Calculated properties

[GGA-PBEsol] HoNi4Au (F-43m), Fe substituting for Ni, 25% Fe (remark: doubtful): atomic volume change ΔΩ/Ω0 = 1.886 %
[r²SCAN] PdAu3In2 (C2/m), Ag substituting for Au (next to 8 Au, 3 In and 1 Pd), 1 in 18: atomic volume change ΔΩ/Ω0 = -0.262 %